Calculated properties

bare Co(0001) surface, surface Co atom (bonded to 9 Co, and to N and Si of the adsorbate; 0.2 Å above the adsorbate-free surface's top heavy atom; one of 2 alike) beside reacted SiH(NMe2)3 (split into C6H18N3Si (on Co) and H (on Co)), at a coverage of 1.19/nm²
functional: RPBE ΔSCF on r2SCAN+rVV10 geometries
remark: its lab check passed, but had no case like this; its calibration, in a metal, may not carry over; other products may be lower; about the mean of a spin-split line
binding energy of the Co 2p3/2 photoemission line (zero at the Fermi level, calibrated using one measured line): 778.22 eV

clean CoSi₂(111) with the surface stacking sequence Si/Co/Si, surface Co atom (bonded to H and 7 Si; 0.6 Å below the adsorbate-free surface's top heavy atom) beside reacted HBr (split into Br (on Co and Si) and H (on Co)), at a coverage of 0.91/nm²
functional: r2SCAN ΔSCF on r2SCAN+rVV10 geometries
remark: its lab check passed, but had no case like this; its calibration, in a metal, may not carry over; other products may be lower
binding energy of the Co 2p3/2 photoemission line (zero at the Fermi level, calibrated using one measured line): 778.54 eV